DFT results

crystal & space group & functional & result \\
\hline
Cu6TiVSe8 & No. 115 & r²SCAN & ⟨q_Bader⟩(Cu) 0.39 e; ⟨q_Bader⟩(Ti) 1.58 e; ⟨q_Bader⟩(V) 1.35 e; ⟨q_Bader⟩(Se) -0.66 e \\
CoNi3Zn & No. 11 & r²SCAN & local magnetic moment on Co 1.97 μB; local magnetic moment on Zn -0.03 μB \\
CaSc5Zn6 & No. 71 & r²SCAN & mean imaginary part of the interband dielectric function from 800 to 2500 nm 17 \\
RbTlNbBr6 & No. 15 & r2SCAN+rVV10 & Nb spin moment magnitude (with SOC) 0.70 μB; net spin magnetic moment including spin–orbit interaction 1.00 μB per formula unit \\
Sc9GaAl2 & No. 123 & r²SCAN & modulus of elasticity in shear 45.2 GPa; Young's modulus (Y) 110 GPa; Poisson's ratio 0.22; theoretical density 3.38 g/cc; modulus of hydrostatic compression 65.4 GPa; universal anisotropy index (5G_V/G_R + K_V/K_R − 6) 0.18 \\
Hf2TiC3 & No. 62 & r²SCAN & Hf 5d orbital occupancy per atom 2.8; Ti 3d orbital occupancy per atom 2.6; centroid of the occupied Ti 3d PDOS (E_F = 0) -2.74 eV; C 2p orbital occupancy per atom 3.3; centroid of the occupied C 2p PDOS (E_F = 0) -2.88 eV \\
Mg3Rh2ZnIn3 & No. 189 & r²SCAN & 4d-projected local density of states at the Fermi level per eV per rhodium atom 0.60; 3d-projected local density of states at the Fermi level per eV per zinc atom 0.008; 5s-projected local density of states at the Fermi level per eV per indium atom 0.089; 5p-projected local density of states at the Fermi level per eV per indium atom 0.48 \\
Y6CuSe3S2 & No. 12 & r²SCAN & nearest-neighbour bond length d(Y–Cu) 2.74 Å; nearest-neighbour bond length d(Y–S) 2.80 Å; nearest-neighbour bond length d(Y–Se) 2.90 Å \\
YbFeO4 & I41/amd & r2SCAN+U & formation energy from the elements -2.0 eV/atom \\
Na3LiSn2O6 & No. 12 & r2SCAN shifted to the HSE06 gap & photon energy at which the direct absorption coefficient reaches 1 μm⁻¹ 4.72 eV; calculated energy difference ΔE (absorption onset minus band gap) 0.22 eV; photon energy at which the direct absorption coefficient reaches 10 μm⁻¹ 5.21 eV; 589 nm absorption coefficient due to k-conserving transitions 0.00 per μm; limiting efficiency of a 0.5-micrometre-thick solar cell based on the direct absorption spectrum 0.0 % \\
Mg2VO3(PO4) & No. 8 & r²SCAN & hole mass 11° off [10−1] 4.1 mₑ; m_h at 20° to the (001) plane normal 6.4 mₑ; m*_h,b 8.6 mₑ \\
FeCoAlSi & No. 47 & r²SCAN & Fe 3d orbital occupancy per atom 7.2; centroid of the occupied Fe 3d PDOS (E_F = 0) -2.15 eV; Co 3d orbital occupancy per atom 8.1; centroid of the occupied Co 3d PDOS (E_F = 0) -2.53 eV; Al 3p orbital occupancy per atom 2.3; centroid of the occupied Al 3p PDOS (E_F = 0) -5.25 eV \\
LiMnO4 & No. 63 & r²SCAN & nearest-neighbour bond length d(Mn–O) 1.58 Å; nearest-neighbour bond length d(Li–O) 2.08 Å \\
A15 V3Ni & - & r²SCAN & V 3d orbital occupancy per atom 4.0; centroid of the occupied V 3d PDOS (E_F = 0) -1.94 eV; Ni 3d orbital occupancy per atom 8.7; centroid of the occupied Ni 3d PDOS (E_F = 0) -2.79 eV \\
LaGaTe2 & P21/m & r2SCAN+rVV10 & stiffness coefficient c11 112 GPa; stiffness coefficient c12 24.7 GPa; stiffness coefficient c13 30.4 GPa; stiffness coefficient c22 74.9 GPa; stiffness coefficient c23 37.7 GPa; stiffness coefficient c33 86.9 GPa \\
VTeS2 & No. 10 & r2SCAN+rVV10 & ⟨q_Bader⟩(V) 1.56 e; ⟨q_Bader⟩(Te) 0.07 e; ⟨q_Bader⟩(S) -0.81 e \\